SnGeO4 (P2) by GGA-PBE → computed electronic band gap 2.2 eV
Pb3ZnO4 (P4mm), In dopant on a Pb site (site 3 of 3), doped with 16.7% indium by PBEsol+D3 → computed largest eigenvalue gap in the neighborhood of the Fermi level 0.687 eV, computed occupied-unoccupied gap 0.046 eV
GaSe (P63/mmc), (11-20) slab, t_film = 7.7 Å by GGA-PBE (remark: doubtful: the cells may differ in a second way, such as a distortion that only some of them made, so their differences needn't come from the stated change) → conduction band minimum below the vacuum level 4.3 eV [experiment: GaSe (phase not stated): electron affinity 3.35 eV]
TiYGe (P4/nmm), (1 0 0) slab, t_film = 8.0 Å by GGA-PBEsol → work function φ 3.5 eV